First-principles data

We ran RPBE on r2SCAN+rVV10 geometries on a shorted capacitor of wurtzite Al0.67Sc0.33N (0001) between Pt(111) electrodes (8 cation planes thick, ordered alloy with zigzag chains of the rarer cation, fcc Pt strained to fit the film, abrupt single-domain model, polarized from bottom to top, with one added H atom in the layer of cation plane 2 from the bottom, one per 55 Å², neutral cell) (remark: not checked against measurements) and found that its formation energy of the added H (relative to H2 at 0 K, uncorrected) is 0.29 eV.